compound & system & functional & remark & result \\
\hline
non-crystalline Ga-Zn oxide of metal composition Ga:Zn = 2:1 & Ga atom (bonded to 5 O at 1.84 to 2.34 Å), quenched, defect-free, sample ID 5 & LAK on r2SCAN geometries & such values missed their lab check; a learned potential made the glass & quadrupole coupling C_Q of ⁷¹Ga 26.3 MHz \\
amorphous Ga-Zn oxide (Ga:Zn = 5:1) & Ga atom (bonded to 4 O; 3.54 Å from the defect) at interstitial H (charge -1; as H on metal; nearest metals Ga at 1.6 Å, Zn at 2.2 Å, Zn at 2.8 Å, Ga at 2.9 Å and Ga at 3.0 Å) & r2SCAN meta-GGA & such values missed their lab check; a learned potential made the glass; usually not the lowest form at this charge; the sign means little, as η is near 1 & quadrupole coupling C_Q of ⁷¹Ga 18.2 MHz; field-gradient asymmetry η 1 \\
amorphous In-Ga-Zn oxide (In:Ga:Zn = 1:4:1) & Ga atom (bonded to 4 O; 3.81 Å from the defect) at an O vacancy (charge +2; the missing O was bonded to 3 Ga; nearest metals Ga at 1.7 Å, Ga at 2.3 Å, Ga at 2.3 Å, Ga at 3.4 Å and Ga at 3.6 Å) & LAK on r2SCAN geometries & such values missed their lab check; a learned potential made the glass; the sign means little, as η is near 1 & quadrupole coupling C_Q of ⁷¹Ga 15.5 MHz \\